Σ3(77-2)/(1 1 10)[1-10] asymmetric tilt boundary of body-centered cubic molybdenum
functional: RPBE
remark: the same calculation in r2SCAN missed its lab check
γGB: 1.376 J/m²